Crystal & Space group & Case & Theory & Remark & Result \\
\hline
regular Hf-O bond near the interface of amorphous HfO2 on monolayer WS2 & - & 2.2 Å into the amorphous HfO2 from interface 1, total charge 0, reaction: Hf-O + HF → Hf-F + H-O & HISS & one path at one site in one model; not checked against measurements & energy of the final state relative to the neutral site alone and HF in the gas -0.92 eV \\
amorphous oxide of In and Zn in the atomic ratio 5:1 & - & O atom (bonded to 3 In at 2.03 to 2.12 Å), non-defective cell, melt-quench realization 5 & HSE06 on r²SCAN geometries & such values missed their lab check; a learned potential made the glass & quadrupole coupling C_Q of ¹⁷O 5.58 MHz \\
HfN & Fm-3m & K migration by the vacancy mechanism, on Hf's site, paired with a vacancy of Hf & optB86b-vdW on r²SCAN geometries & not checked against measurements & solute-vacancy binding energy (positive if they attract) 0.03 eV \\
(0001) surface of β-Si3N4 covered with NH2 (6.0 nm⁻²) and NH (6.0 nm⁻²) & - & reaction N-Ta(NMe2)4* + N2H4 → N-Ta(NMe2)3(NHNH2)* + HNMe2 (co-reactant's ligand exchange; following N-H* + Ta(NMe2)5 → N-Ta(NMe2)4* + HNMe2; the grafted Ta is bonded to one NH of the surface), slab area 1.50 nm² per cell & r²SCAN+rVV10 & not checked against measurements & adsorption energy before reaction (negative if bound) -0.59 eV; reaction energy (from the separated reactants to the separated products) 0.39 eV; reaction energy (from the separated reactants to the separated products, at the best site found) -0.39 eV; reaction energy (from the separated reactants to the adsorbed products, before desorption) 0.20 eV; desorption energy of the gaseous product 0.19 eV \\
hydroxylated bixbyite Y2O3(111), with 3.1 bridging OH per nm² & - & surface Y atom (bonded to 6 O, and to Cl of the adsorbate; 0.9 Å below the adsorbate-free surface's top heavy atom) beside reacted MoO2Cl2 (split into ClMoO2 (on O and Y) and Cl (on Y)), coverage 0.52 per nm² & HSE06 ΔSCF on r²SCAN+rVV10 geometries & its lab check passed, but had no case like this; other products may be lower; less sure for a transition metal in a compound & core-level Y 3d5/2 binding-energy shift (relative to the substrate's own line) 0.56 eV \\
H transfer to the surface (Si2H6* → SiH3SiH2* + H*) on the Si-terminated NbSi2(10-12) slab with a preadsorbed Cl layer of 9.1 atoms nm⁻² & - & cell cross-section 1.53 nm^2 & r²SCAN+rVV10//rev-vdW-DF2 & the same calculation in rev-vdW-DF2 missed its lab check on clean surfaces' barriers; the layer has a lower arrangement that the search missed; the surface itself rearranges; counts from the reactant's rearranged layer; the top may be too high, as its layer is in a higher form than the reactant's; the search may have missed a lower arrangement of the layer; may include a further rebuilding of the surface; the barrier may be far too high, as the top wasn't joined to the reactant; getting through the layer probably has a higher barrier; no saddle, as the path falls straight to the products & energy of the proposed path's top relative to the gas-phase reactant 0.73 eV \\
amorphous In-Ga-Zn oxide (In:Ga:Zn = 5:1:6) & - & In atom (neighbours O at 2.04, 2.08, 2.14, 2.20 and 2.27 Å; nearest metal Zn at 3.19 Å; 5.29 Å from the defect) at an O vacancy (charge +1; the missing O was bonded to 2 In and 2 Zn; nearest metals Zn at 2.1 Å, In at 2.1 Å, Zn at 2.2 Å, In at 2.3 Å and Ga at 3.7 Å) & LAK on r²SCAN geometries & not checked against measurements; a learned potential made the glass; the structure isn't a minimum in HSE06; it may ionize in a larger cell; the isotropic part lacks core polarization; this form is never the stable one in HSE06 & isotropic ¹¹⁵In hyperfine coupling 80.0 MHz; principal ¹¹⁵In hyperfine value (smallest in size) 78.0 MHz; principal ¹¹⁵In hyperfine value (middle in size) 78.0 MHz; principal ¹¹⁵In hyperfine value (largest in size) 82.0 MHz \\
Si(100)-(2×1):F with one F per dimer Si atom & - & one impact of a neutral 5 eV F atom, incident along the surface normal, on a trajectory passing 1.31 Å from the Si atom 2.5 Å below the top and 0.63 Å from the Si atom 3.9 Å below the top, substrate at 0 K, depth measured down from the topmost host atom, negative above it & r²SCAN molecular dynamics & one trajectory, not a mean & kinetic energy of the slab (at 50.8 fs) 0.28 eV; kinetic energy of the slab (at 58.3 fs) 0.19 eV; kinetic energy of the slab (at 68.8 fs) 0.36 eV; kinetic energy of the slab (at 87.8 fs) 2.30 eV; kinetic energy of the slab (at 175.2 fs) 3.83 eV; kinetic energy of the slab (at 259.2 fs) 3.36 eV \\
reaction chd* → cyclo[CH2CHCHCHCHCH]* + H* on Rh(111) precovered with 3.0 CH2CHCH2 per nm² & - & 1.01 nm² cell, chd: 1,3-cyclohexadiene & harmonic transition-state theory on r²SCAN+rVV10//rev-vdW-DF2 & the same calculation in rev-vdW-DF2 missed its lab check on clean surfaces' barriers; the barrier may be too high, as the path starts above the reactants' lowest state; the layer rearranges into a higher form than its reference, and a lower one may exist; any barrier to entering the layer is left out; the slab's lower magnetic state isn't used; may be too fast, as any rise to the separated fragments isn't counted & log10 of the reaction probability per collision from the gas (300 °C, if the layer doesn't block it) 0.0 \\
(10-14) surface of NiCl2 with one extra NiCl2 unit & - & reaction Ni(DME)* + 2 Cl* → NiCl2(DME)(g) (DME = 1,2-dimethoxyethane) at the added Ni atom (originally bonded to 4 Cl), 1.44 nm^2 surface supercell & rev-vdW-DF2//r²SCAN+rVV10 & not checked against measurements & desorption energy of the etch product 1.53 eV \\
N_O with added H near the a-HfO2/a-In2O3 interface & - & 0.6 Å from interface 1 on the amorphous In2O3 side & DFT-HSE06 & one site in one model; a metastable level; the glass itself may hold the carrier; the passivant doesn't stay bonded at the defect; includes a wider rearrangement of the stack; this method missed its lab check & transition level above valence band of amorphous In2O3 (+3/+2) 1.85 eV \\
single Rh impurity atom in amorphous BN with sp² bonding & - & charge state -1, EF at midgap, averaged over the lowest-energy site of each cell & HSE06 on r²SCAN geometries & not checked against measurements; the glass is a bond-switching model; the glass settled further in some cells & solution energy (against a free Rh atom) -3.18 eV \\
TiN(001)/m-HfO2(010)/TiN(001) stack with 7.5 extra O atoms per nm² & - & Ti atom (bonded to 6 N at 1.96 to 2.34 Å; bonded to the added N; 0.3 Å into the electrode from the electrode's outer plane) at N on O's site (1.5 Å into the monoclinic HfO2(010) from the electrode's outer plane) in a stack & PBEsol ΔSCF on r²SCAN geometries & atoms' shifts narrowly missed their lab check; one small model of the interface; includes a wider rearrangement of the stack & core-level Ti 2p3/2 binding energy (from the Fermi level, calibrated to one measured line) 455.53 eV; core-level Ti 2p binding-energy shift (relative to the mean line inside the electrode without the defect) -0.04 eV; initial-state part of the Ti 2p shift (relative to the mean line inside the electrode without the defect) -0.44 eV; final-state (screening) part of the Ti 2p shift (relative to the mean line inside the electrode without the defect) 0.40 eV \\
OH-terminated α-cristobalite SiO2(101) with 4.9 single Si-OH groups per nm² & - & band of the O-H stretch of weakly hydrogen-bonded OH bonded to Si (the higher in wavenumber of 2 such; one mode per cell) at the reacting site after the step Hf-O-H* + AlMe3 → Hf-O-AlMe2* + CH4 (earlier: HfCl4 binds at O-H and loses Cl as HCl, then H2O replaces the grafted group's Cl with OH, releasing HCl (three times)), supercell cross-section 1.6 nm² & r²SCAN+rVV10 & such values missed their lab check in r2SCAN+rVV10; the product may have lower forms & harmonic wavenumber 3770 cm-1; harmonic wavenumber with D in place of H 2746 cm-1 \\
Zn interstitial in a-Nb2O5 & - & charge state +2, averaged over cells & DFT-r2SCAN & a learned potential made the glass & Bader charge of Zn (at the transition state of migration) 1.35 e; net spin moment (at the transition state of migration) 0.0 μB; distance from Zn to its nearest atom (at the transition state of migration) 1.88 Å; strain energy of the glass (at the transition state of migration) 1.91 eV \\
amorphous HfO2 with an OH coverage of 6.7 nm⁻² & - & etch step *Hf + *OH + HCl(g) → *Hf-Cl + H2O(g) (HCl turning OH into H2O), 1.19 nm^2 surface supercell & RPBE//r²SCAN+rVV10 & not checked against measurements; a better way to the gas may need less; one patch of a glass that a learned potential made & desorption energy of the gaseous product 0.32 eV \\
first transition state in the aqueous cleavage of the Si-H bond of Si(OSiH3)(SiH3)2-H (a cluster model of silicon's native oxide) by NH2O⁻ & - & 3 further explicit waters, etchant at 1 mol/L, associative path; at this point: Si-O forms and H transfer & ωB97M-V/SMD//B3LYP-D4 & - & Si-H Wiberg bond order (bond to the leaving group) 0.92; intrinsic atomic orbital charge on the central Si 0.67 e; intrinsic atomic orbital charge on the leaving H -0.15 e; Si-O Wiberg bond order (forming bond) 0.14 \\
RhCl(CO)2 adsorbed on Si-terminated MnP-type RhSi(011) (axes b < a < c) precovered with 7.6 Cl per nm² & - & 1.58 nm² cell & rev-vdW-DF2 & the layer rearranges into a higher form than its reference, and a lower one may exist; an adsorbed state may be short-lived & Rh-Cl bond length within the adsorbate 2.66 Å \\
amorphous In-Zn oxide (In:Zn = 1:5) & - & O atom (neighbours Zn at 2.07 Å (which has 3 O), Zn at 2.11 Å (5 O), Zn at 2.11 Å (4 O), Zn at 2.14 Å (4 O), In at 2.24 Å (6 O); 2.58 Å from the defect) at an O vacancy (charge 0; the missing O was bonded to 4 Zn; nearest metals Zn at 1.7 Å, Zn at 1.7 Å, Zn at 1.8 Å, Zn at 2.4 Å and Zn at 3.2 Å) & r²SCAN ΔSCF & not checked against measurements; a learned potential made the glass & core-level O 1s binding-energy shift (relative to its element's mean in the defect-free film) -0.17 eV \\
the reaction N2H4* → NH2NH* + H* on Ir(111) precovered with 2.9 PF3 per nm² & - & 1.03 nm² cell & harmonic transition-state theory on RPBE//rev-vdW-DF2 & any barrier to entering the layer is left out & log10 of the reaction probability per collision from the gas (300 °C, if the layer doesn't block it) -4.6 \\
Al4Sb3As & P-43m & interstitial F, an ordered alloy, with the pure elements as reservoirs & rev-vdW-DF2 with HSE06 band edges & a lower state may be missing; not checked against measurements & formation energy with Fermi level in mid gap -3.31 eV; most stable charge with Fermi level in mid gap -1 e \\
elementary step ScBr3* → ScBr2* + Br* on Al3Sc(111) (Al/Sc termination, Sc precoverage 10.3 nm⁻²) & - & cell cross-section 1.16 nm^2 & optB88-vdW//rev-vdW-DF2 & the same calculation in rev-vdW-DF2 missed its lab check on clean surfaces' barriers & energy of the transition state relative to the gas-phase reactant -4.13 eV; energy of the transition state less that on the clean surface, both relative to the gas -1.65 eV \\
4H-silicon carbide & - & Zn-for-Si substitution (Zn_Si), Si(h) site, M = 2 μB (q = 0) and 1 μB (q = -1), metastable geometry in the 0 and -1 charge states & DFT-r2SCAN & the spin is unsure; from an extrapolated curve; such barriers missed their lab check, and real ones can be far lower & classical capture barrier from the configuration-coordinate curves (hole capture at charge -1) 0.17 eV \\
a-InGaZnO (In:Ga:Zn = 10:1:1) & - & O atom (bonded to 3 In; 3.35 Å from the defect) at interstitial H (charge -1; as H on metal; nearest metals In at 1.9 Å, In at 2.0 Å, Zn at 2.5 Å, In at 3.0 Å and In at 3.6 Å) & LAK on r²SCAN geometries & such values missed their lab check; a learned potential made the glass; usually not the lowest form at this charge & quadrupole coupling C_Q of ¹⁷O 4.59 MHz \\
clean Mo(110) & - & C atom (bonded to H and 2 C, and to Mo of the surface) of intact adsorbed RuCp2, adsorption density 0.89 nm⁻² & r²SCAN ΔSCF on r²SCAN+rVV10 geometries & not checked against measurements; partly dissociated, with a bond stretched by over 18% & core-level C 1s binding-energy shift (relative to C bonded to H, 2 C and Ru in gaseous RuCp2, after adding the adsorbate-free surface's work function) -1.56 eV; initial-state part of the C 1s shift (relative to C bonded to H, 2 C and Ru in gaseous RuCp2, after adding the adsorbate-free surface's work function) 1.15 eV; final-state (screening) part of the C 1s shift (relative to C bonded to H, 2 C and Ru in gaseous RuCp2, after adding the adsorbate-free surface's work function) -2.71 eV \\
the reaction cyclo[CCHCHCHCH]* → CHCHCHCHC* on Al/Ru-terminated RuAl(110) & - & - & harmonic transition-state theory on rev-vdW-DF2 & this method missed its lab check on barriers & log10 of the forward rate constant in s⁻¹ (200 °C) 8.1; log10 of the forward rate constant in s⁻¹ (300 °C) 9.0; log10 of the forward rate constant in s⁻¹ (400 °C) 9.6; log10 of the backward rate constant in s⁻¹ (300 °C) 4.6 \\
clean Pt(111) & - & surface Pt atom (bonded to 9 Pt, and to N of the adsorbate; 0.2 Å above the adsorbate-free surface's top heavy atom) beside reacted NF3 (split into FN (on Pt) and 2 × F (on Pt)), adsorption density 0.94 nm⁻² & r²SCAN ΔSCF on r²SCAN+rVV10 geometries & its lab check passed, but had no case like this; other products may be lower & core-level Pt 4f7/2 binding energy (from the Fermi level, calibrated to one measured line) 72.58 eV; core-level Pt 4f7/2 binding-energy shift (relative to the substrate's own line) 1.51 eV; initial-state part of the Pt 4f7/2 shift (relative to the substrate's own line) 1.12 eV; final-state (screening) part of the Pt 4f7/2 shift (relative to the substrate's own line) 0.39 eV \\
pristine InAs(110) surface & - & reaction H2S → SH* + H* (dissociative adsorption), periodic surface cell, 1.57 nm² & transition-state theory on HSE06-D3(BJ)//r²SCAN+rVV10 & r2SCAN+rVV10 missed its lab check on barriers & log10 of the rate constant of crossing the barrier in s⁻¹ (from the adsorbed state, 400 °C) 5.2 \\
a-InGaZnO (In:Ga:Zn = 3:1:1) & - & O atom (bonded to 3 In and 1 Zn; to 3 In without the defect; 3.91 Å from the defect) at an O vacancy holding one H (charge +1; as H on metal; the missing O was bonded to 2 In and 2 Zn; nearest metals Zn at 1.5 Å, In at 2.2 Å, In at 2.3 Å, Zn at 2.3 Å and Zn at 3.4 Å) & LAK on r²SCAN geometries & such values missed their lab check; a learned potential made the glass; the sign means little, as η is near 1 & quadrupole coupling C_Q of ¹⁷O 1.92 MHz \\
diamond (carbon) & - & substitutional Ti (Ti_C), charge +1, spin 1/2, about C1 symmetry, nucleus: C with 4 C at 1.52 to 1.55 Å, 3.86 Å from the atom with the most spin, the higher in isotropic coupling's size of 2 such & r²SCAN on HSE06 geometries & in a test radical the isotropic part was over 25% off the all-electron value & isotropic ¹³C hyperfine coupling a 12.3 MHz; axial ¹³C hyperfine coupling b (A∥ = a + 2b) 3.74 MHz \\
reaction AlH(CH3)2* → AlH(CH3)* + CH3* on Al-terminated θ-CuAl2(001) precovered with 3.8 (Cp) per nm² & - & cell cross-section 1.83 nm^2 & RPBE//rev-vdW-DF2 & the barrier may be far too high, as the path may not begin at the reactant's lowest pose; the saddle has no imaginary mode on a rigid slab; the surface itself rearranges; the layer rearranges into a higher form than its reference, and a lower one may exist; the search may have missed a lower arrangement of the layer; it binds differently on the clean surface; the clean surface's cell may differ in width & energy of the transition state less that on the clean surface, both relative to the gas 2.57 eV \\
corundum (aluminum oxide) & - & Hg-for-Al substitution (Hg_Al), charge 0, spin 1/2, about C1 symmetry, nucleus: Al with 6 O at 1.84 to 1.97 Å, 1.89 Å from the atom with the most spin & PBEsol on HSE06 geometries & the isotropic part lacks core polarization & isotropic ²⁷Al hyperfine coupling a -6.37 MHz; axial ²⁷Al hyperfine coupling b (A∥ = a + 2b) 0.33 MHz \\